First-principles data

Crystal, System, Method, Remark, Quadrupole coupling C_Q of ¹⁷O [MHz], Field-gradient asymmetry η
am-InGaZnO₄, "O atom (neighbours Zn at 1.97 Å (which has 4 O), Zn at 2.04 Å (3 O), Zn at 2.07 Å (4 O), In at 2.13 Å (5 O); 2.78 Å from the defect) at an O vacancy (charge 0; the missing O was bonded to 1 Ga and 2 Zn; nearest metals Zn at 1.6 Å, Ga at 1.7 Å, Zn at 1.8 Å, Zn at 2.7 Å and Zn at 3.3 Å)", HSE06 on r2SCAN geometries, such values missed their lab check; a learned potential made the glass, -2.35, 0.71